Computed values

Te<sub>3</sub>Se (space group C2/m); r2SCAN+rVV10; average volume per atom 29.6 A^3/atom
ZrAl<sub>3</sub>ZnN<sub>5</sub> (space group P6<sub>3</sub>mc); r2SCAN meta-GGA; magnetization M 0.00 Bohr magnetons per atom
Ti<sub>9</sub>Mg<sub>7</sub>N<sub>16</sub> (space group R-3m), double counting: following, bands: r2scan, kelvin: 600, wavelength: 5000; r2SCAN+DMFT at 600 K with no U on the anions, paramagnetic, from the conductivity under 0.5 eV; DMFT plasma energy from the partial conductivity sum rule with a cutoff of 0.5 eV 2.73 eV
Si2OS3 (space group C2), window: 120 400; r2SCAN+D4; dS/dΩ of the strongest Raman line within 120–400 cm⁻¹ 296.3 10⁻⁹ per cm and steradian; total Raman dS/dΩ (non-LO modes, 120–400 cm⁻¹) 812.3 10⁻⁹ per cm and steradian; integrated intensity of the strongest Raman peak between 120 and 400 cm⁻¹ relative to the whole spectrum 23 %; highest Γ-point phonon frequency without LO–TO splitting 963 cm⁻¹
In<sub>2</sub>PtMo<sub>3</sub>Nb<sub>6</sub> (space group P4<sub>2</sub>/mmc), (213)-oriented surface; r2SCAN meta-GGA; electron work function 4.13 eV
W<sub>3</sub>ZrO<sub>8</sub> (space group P3m1), temperature: 300; r2SCAN+U; lattice thermal conductivity along the most conductive direction at room temperature (BTE, r2SCAN+U) 15.25 W/m·K; average lattice thermal conductivity of the isotopically pure crystal at room temperature (BTE, r2SCAN+U) 13.33 W/m·K; four-phonon contribution to the total scattering rate of heat-carrying phonons at room temperature (BTE, r2SCAN+U) 2.3 %; Λ<sub>50</sub> (r2SCAN+U phonon BTE, 300 K) 80.1 nm; a-axis lattice thermal conductivity κ<sub>lat</sub> at room temperature (r2SCAN+U, phonon BTE) 15.25 W/m·K; lattice thermal conductivity along the b axis at room temperature (BTE, r2SCAN+U) 15.25 W/m·K
CuGeAsSe (space group R3m); r2SCAN meta-GGA; modulus of rigidity (G) 32 GPa; Young's modulus 82 GPa
BiGa (space group P4/nmm); r2SCAN+rVV10; formation enthalpy 0.07 eV per atom